DFT results

With r2SCAN, we obtain for the (01-15) face of 15R-SiC (remark: may be polar) a surface formation energy of 3.5 J/m². In the lab, SiC (phase not stated) shows a mean surface energy of 2.8 J/m² (ceramic). With r²SCAN+rVV10, we obtain for Bi6As10O23 (P1) a crystal density of 6.41 g/cm^3 and a cohesive energy per atom of 4.17 eV per atom.